Simulation summary

| Compound | Space group | Theory | Density of states within about 0.2 eV of the Fermi energy [states/eV per atom] | Spin polarisation of the electronic states near the Fermi level [%] | Largest atomic spin magnetic moment [Bohr magnetons] |
|---|---|---|---|---|---|
| rhombohedral ordered EuSe0.25Te0.75 | R-3m | PBEsol+U | 0.028 | 99.85 | 6.734 |